Calculated properties

CN$_{3}$NbV$_{3}$ (P3m1) (fixed NbW$_{3}$CN$_{3}$ cell) was studied in HSE06, where its calculated energy band gap equals 0.00 eV.

the Ni-Pt-Al compound NiPt$_{3}$Al$_{8}$ (Pm-3m) was studied in r²SCAN, where its calculated energy band gap equals 0.00 eV.

InAuI2 (C2/m) (-1% uniaxial strain along [100]) was studied in B1WC, where its calculated energy band gap equals 1.10 eV.

BrClILi$_{3}$ (Cc) (biaxially strained by +0.75% in the (100) plane) was studied in GLLB-SC, where its calculated energy band gap equals 7.63 eV.

Within HSE06, the V-Ta-Ir compound V$_{2}$TaIr (P4$_{2}$/mmc) is found to have a calculated energy band gap of 0.00 eV.

Within RS-DDH, Br$_{3}$ClHgRb$_{2}$ (Cm) (fixed K$_{2}$HgBr$_{3}$Cl cell) is found to have a calculated energy band gap of 4.28 eV.

Within r²SCAN, the Hf-Rh-Au compound Hf$_{2}$RhAu$_{3}$ (P4mm) (uniaxial strain ε = +1% along [110]) is found to have a calculated energy band gap of 0.00 eV.

Within WC, CdS$_{3}$TeZn$_{3}$ (Cm) (uniaxial strain ε = +1.5% along [100]) is found to have a calculated energy band gap of 0.25 eV.

Within DD-PBE0, ScAlN2 (P4/mmm) (at 8 GPa) is found to have a calculated energy band gap of 1.28 eV.

NbCuIn2 (P4/mmm) was studied in PBEsol, where its calculated energy band gap equals 0.00 eV.

cesium strontium tin chloride (Cs$_{2}$SrSnCl$_{6}$) (Fm-3m) was studied in HSE06, where its calculated energy band gap equals 4.47 eV.

NiSi2 (Fm-3m) (+2.25% shear strain between [110] and [001]) was studied in mBEEF, where its calculated energy band gap equals 0.00 eV.

Within HSE06, potassium sodium vanadium oxide (KNa$_{2}$VO$_{4}$) (I-42m) (pressure: 5 GPa) is found to have a calculated energy band gap of 5.72 eV.

Within HSE06, hafnium tantalum palladium silicide (HfTaPdSi$_{2}$) (Cm) is found to have a calculated energy band gap of 0.00 eV.

chalcostibite CuS$_{2}$Sb (uniaxial [100] strain of +3.6%, laterally clamped) was studied in TPSSh, where its calculated energy band gap equals 1.43 eV. Measurements on unstrained CuS2Sb (Pnma) find a band gap of 1.5 eV (approximate).

titanium oxide (TiO$_{3}$) (P6$_{3}$/mmc) was studied in HSE06, where its calculated energy band gap equals 0.00 eV.